Simulation summary

Co-Ga-Ni compound Co₁₆Ga₁₅Ni (Fm3̄m, #225) by DFT-r2SCAN → lattice parameter a 11.35 angstrom